{"formula": "GdSbTe3", "sg": "Pnma, No. 62", "case": "temperature: 300", "xc": "r2SCAN+rVV10", "share of the heat-carrying phonons' scattering that is by four-phonon collisions at 300 K by the Boltzmann equation in r2SCAN [%]": 7.0, "free path beyond which half of the heat is carried at 300 K by the Boltzmann equation in r2SCAN [nm]": 14.8}
{"formula": "orthorhombic GdInO3", "case": "temperature: 300", "xc": "r²SCAN", "share of the heat-carrying phonons' scattering that is by four-phonon collisions at 300 K by the Boltzmann equation in r2SCAN [%]": 25.0, "free path beyond which half of the heat is carried at 300 K by the Boltzmann equation in r2SCAN [nm]": 2.6}
{"formula": "SrC2O2N2", "sg": "Cc", "case": "temperature: 300", "xc": "r²SCAN", "share of the heat-carrying phonons' scattering that is by four-phonon collisions at 300 K by the Boltzmann equation in r2SCAN [%]": 17.5, "free path beyond which half of the heat is carried at 300 K by the Boltzmann equation in r2SCAN [nm]": 6.9}
{"formula": "Gd4Te7", "sg": "P-42m, No. 111", "case": "temperature: 300", "xc": "r²SCAN", "share of the heat-carrying phonons' scattering that is by four-phonon collisions at 300 K by the Boltzmann equation in r2SCAN [%]": 8.2, "free path beyond which half of the heat is carried at 300 K by the Boltzmann equation in r2SCAN [nm]": 14.4, "rise in the lattice thermal conductivity in r2SCAN at 300 K with one isotope of each element [%]": 2.19}
{"formula": "LaInO", "sg": "P4/nmm, No. 129", "case": "temperature: 300", "xc": "r²SCAN", "share of the heat-carrying phonons' scattering that is by four-phonon collisions at 300 K by the Boltzmann equation in r2SCAN [%]": 12.5, "free path beyond which half of the heat is carried at 300 K by the Boltzmann equation in r2SCAN [nm]": 3.5}
{"formula": "Cu2SnSe2S", "sg": "Cc, No. 9", "case": "temperature: 300, grain: 20", "xc": "r²SCAN", "share of the heat-carrying phonons' scattering that is by four-phonon collisions at 300 K by the Boltzmann equation in r2SCAN [%]": 12.6, "free path beyond which half of the heat is carried at 300 K by the Boltzmann equation in r2SCAN [nm]": 135.5}
{"formula": "Sc3GeN2", "sg": "P-3m1, No. 164", "case": "temperature: 300", "xc": "r²SCAN", "share of the heat-carrying phonons' scattering that is by four-phonon collisions at 300 K by the Boltzmann equation in r2SCAN [%]": 9.4, "free path beyond which half of the heat is carried at 300 K by the Boltzmann equation in r2SCAN [nm]": 14.9}
{"formula": "low-temperature tetragonal La2CoO4", "case": "temperature: 300, grain: 50", "xc": "r²SCAN", "share of the heat-carrying phonons' scattering that is by four-phonon collisions at 300 K by the Boltzmann equation in r2SCAN [%]": 8.8, "free path beyond which half of the heat is carried at 300 K by the Boltzmann equation in r2SCAN [nm]": 7.6, "share of the lattice thermal conductivity in r2SCAN at 300 K that is left in grains of 50 nm [%]": 81.5}
{"formula": "Ge3As2P", "sg": "C2/m, No. 12", "xc": "r2SCAN+rVV10", "share of the heat-carrying phonons' scattering that is by four-phonon collisions at 300 K by the Boltzmann equation in r2SCAN [%]": 6.0}
{"formula": "Cd3MnTe4", "sg": "I-42m, No. 121", "case": "temperature: 300", "xc": "r²SCAN", "share of the heat-carrying phonons' scattering that is by four-phonon collisions at 300 K by the Boltzmann equation in r2SCAN [%]": 27.3, "free path beyond which half of the heat is carried at 300 K by the Boltzmann equation in r2SCAN [nm]": 219.0, "rise in the lattice thermal conductivity in r2SCAN at 300 K with one isotope of each element [%]": 1.06}
{"formula": "Si2BP", "sg": "R3m, No. 160", "case": "temperature: 300, grain: 20", "xc": "r²SCAN", "share of the heat-carrying phonons' scattering that is by four-phonon collisions at 300 K by the Boltzmann equation in r2SCAN [%]": 4.7, "free path beyond which half of the heat is carried at 300 K by the Boltzmann equation in r2SCAN [nm]": 119.6}
{"formula": "La2AlTe", "sg": "C2/m, No. 12", "case": "temperature: 300", "xc": "r²SCAN", "share of the heat-carrying phonons' scattering that is by four-phonon collisions at 300 K by the Boltzmann equation in r2SCAN [%]": 6.2, "free path beyond which half of the heat is carried at 300 K by the Boltzmann equation in r2SCAN [nm]": 30.6}